Compound  Space group  Case  Theory  Result
tetragonal intermetallic Fe5Sn7(112)  #107  -  r2SCAN  surface energy per unit area 0.8 J/m^2
Li3Co3Ti6O16  P21  -  r2SCAN  bulk elastic modulus 141 GPa
Fe4Ni5Zn  Pmmm  (015) surface  r2SCAN  workfunction 4.9 eV
hexagonal intermetallic HfMn6Sn6  #191  -  r2SCAN  rigidity modulus 52 GPa; Young modulus 123 GPa
double perovskite NiMnSc2O6(111)  -  -  r2SCAN+U  surface energy per unit area 1.5 J/m^2
TlBi2F7  P21/c  (110) surface  r2SCAN  surface energy per unit area 0.3 J/m^2
hexagonal scandium lead sulfide Sc2PbS  #194  -  rev-vdW-DF2  formation energy per atom -1.3 eV atom⁻¹
Ti3VMo  P21/m  -  r2SCAN  formation energy per atom -0.1 eV atom⁻¹
CaMnSe2  P3m1  -  HSE06  theoretical band-gap energy 2.8 eV
Sr3Fe2O7  I4/mmm  double counting: following, bands: pbesol, kelvin: 600  PBEsol+DMFT at 600 K, paramagnetic  paramagnetic DMFT band gap 0.0 eV; largest dynamically screened local magnetic moment along a single axis in the paramagnetic phase (DMFT) 3.75 μ_B; maximum instantaneous local moment along a single axis (DMFT) 3.91 μ_B
tetragonal manganese aluminum germanide Mn2AlGe  #107  -  r2SCAN  ρ_calc 5.60 g/cc; signed distance to the hull of all other phases (positive above) 119 meV/atom; cohesive energy E_c 3.60 eV atom⁻¹; N(E_F) 0.28 per eV per atom
rhombohedral BiSc(BO3)2  #148  -  the RPA on a reaction (on r2SCAN's orbitals)  RPA average voltage vs. Li down to 1.5 V 2.49 V